CuKPtS₃ [P3̄1m, trigonal], pair: Cu Pt
functional: PET-MAD scaled to r²SCAN, in a cluster expansion on structures that the potential relaxed and DFT didn't
remark: or higher
order–disorder temperature T_OD from a cluster expansion fitted to ML-potential energies and scaled to DFT: 4000 K
temperature at which the structure becomes fully disordered in a machine-learning potential's cluster expansion, rescaled to DFT: 4000 K